- H2O2-mediated oxidation of the Si–Si bond of SiH2(OH)-Si(GeH3)3 (a molecular model of SiGe) in water, 3 further explicit waters, etchant at 1 mol/L, multistep oxidation: r2SCAN-D4/SMD//B3LYP-D4 (remark: this method missed its lab check) Gibbs energy of the reactant complex relative to the separated reactants (25 °C) 16.7 kJ/mol, Gibbs energy of the first intermediate relative to the separated reactants (adduct, 25 °C) 65.2 kJ/mol, Gibbs energy of the second intermediate relative to the separated reactants (adduct, 25 °C) 40.1 kJ/mol, Gibbs energy of the third transition state relative to the separated reactants (Si-O forms, Si-Si breaks, O-O breaks and 2 H transfers, 25 °C) 52.5 kJ/mol, Gibbs energy of the product complex relative to the separated reactants (25 °C) -475.5 kJ/mol
- ordered Ge0.25Si0.75 (space group P-4m2, No. 115), Cu_Ge center, an ordered alloy: DD-RSH-CAM (remark: this charge state isn't settled) distance from the Cu atom to its nearest neighbour, Si (charge +1) 2.35 Å, displacement of the Cu atom from the lattice site (charge +1) 0.05 Å
- gaseous Mo(NCMe)2, name: bis(acetonitrile)molybdenum: ωB97M-V//ωB97X-D3(BJ) change in the cation's energy on relaxing from the neutral's geometry -0.04 eV
- low-density amorphous structure of InGaZnO4 at 5.53 grams per cubic centimetre, Ga atom (with a share of the trapped electrons; neighbours O at 1.85, 1.87 and 1.90 Å; nearest metal In at 2.65 Å; 1.79 Å from the defect) at an O vacancy (charge 0; the missing O was bonded to 3 In and 1 Ga; nearest metals In at 1.7 Å, Ga at 1.8 Å, In at 2.4 Å, In at 2.6 Å and Zn at 3.3 Å): HSE06 on r2SCAN geometries (remark: such values missed their lab check; a learned potential made the glass) quadrupole coupling C_Q of ⁷¹Ga 9.8 MHz, field-gradient asymmetry η 0.75
- wet-etch step in which aqueous OH⁻ breaks the W-O bond of the WO3 cluster model WO2(OH)-OWO2OH, 1 further explicit water, etchant at 1 mol/L, hydrolysis: PBE0-D3(BJ)/SMD//B3LYP-D4 (remark: this method missed its lab check; includes the metal's uptake of water; the metal may hold too few waters; with so few waters the separated reactants lie too high, so the etchant seems too reactive; forms with a further bridge, which can be much lower, were left out) Gibbs energy of the reactant complex relative to the separated reactants (25 °C) -120.4 kJ/mol, Gibbs energy of the transition state relative to the separated reactants (W-O breaks, 25 °C) -105.7 kJ/mol, Gibbs energy of the product complex relative to the separated reactants (25 °C) -117.7 kJ/mol
- Al (space group Fm-3m), Li on Al's site at the top of the slip by 1/6[11-2] on (111): PBEsol on r2SCAN geometries (remark: not checked against measurements) segregation energy (on the site nearest the fault plane, negative if bound) 0.010 eV
- surface reaction SiF* + H* → HF* + Si* on the Si-terminated Mo5Si3(110) surface: rev-vdW-DF2 (remark: this method missed its lab check) activation barrier from the separately adsorbed reactants 2.47 eV
- amorphous Si3N4, surface groups: 4.3 NH2/nm² + 4.3 NH/nm², reaction [C11H19O2]* + HfCl4 → Cl* + [C11H19O2]HfCl3 at a full inhibitor layer of 2,2,6,6-tetramethyl-3,5-heptanedione (enol) (bound by Hthd + NH2* → C11H19O2* + NH3; 1.7 per nm²), less one molecule per cell,, 1.16 nm² cell, gas at 10 Pa: transition-state theory on ωB97M-V//r2SCAN+rVV10 (remark: not checked against measurements; its edge-sharing tetrahedra may be unusually reactive; one patch of a glass that a learned potential made; the reference layer relaxed to a lower form; the slab has a lower form; with estimated vibrations) log10 of the net rate per site in s⁻¹, ignoring competing reactions (150 °C) -19.7, log10 of the net rate per site in s⁻¹, ignoring competing reactions (250 °C) -13.4, log10 of the net rate per site in s⁻¹, ignoring competing reactions (350 °C) -9.1
- fluorinated β-Ga2O3(010), with 11.6 F per nm², ligand transfer F* + TiCl4 → Cl* + TiFCl3, which hands Cl to a top Ga atom (originally bonded to 3 F and 2 O; already with 1 Cl in place of as many F), 1.37 nm² cell: transition-state theory on ωB97M-V//r2SCAN+rVV10 (remark: r2SCAN+rVV10 missed its lab check on barriers; a higher saddle may lie on the way; a lower path may exist; the surface is metastable, as it has a lower form) log10 of the rate of crossing the barrier in s⁻¹ (from the gas at 1 Torr, per free site, 350 °C) 4.0, log10 of the rate constant of crossing the barrier in s⁻¹ (from the adsorbed state, 150 °C) 4.4, log10 of the rate constant of crossing the barrier in s⁻¹ (from the adsorbed state, 250 °C) 5.8, log10 of the rate constant of crossing the barrier in s⁻¹ (from the adsorbed state, 350 °C) 6.7
- the reaction SiH2F2* → SiH2F* + F* on Mo(110): harmonic transition-state theory on rev-vdW-DF2 (remark: this method missed its lab check on barriers; it probably has a faster way to split) log10 of the forward rate constant in s⁻¹ (200 °C) 7.7, log10 of the forward rate constant in s⁻¹ (300 °C) 8.6, log10 of the forward rate constant in s⁻¹ (400 °C) 9.2, log10 of the backward rate constant in s⁻¹ (300 °C, per site at unit coverages) 7.6, log10 of the reaction probability per collision from the gas (300 °C) 0.0
- wurtzite AlN (space group P63mc), H on N's site, neutral, H relaxed off the site, like an interstitial beside a vacancy, 1e20 defects/cm³: r2SCAN + T-matrix and Boltzmann transport (remark: this method missed its lab check) lattice thermal conductivity at 300 K (perpendicular to c) 135 W/(m K), lattice thermal conductivity at 300 K (along c) 135 W/(m K)
- a single W adatom on monolayer WS2: r2SCAN+rVV10 distance to the nearest S atom (at the easiest hop's saddle) 2.53 Å, height above the clean surface's outermost atom (at the easiest hop's saddle) 1.97 Å, Bader charge (at the easiest hop's saddle) 0.45 e, magnitude of its Hirshfeld spin moment (at the easiest hop's saddle) 4.77 μB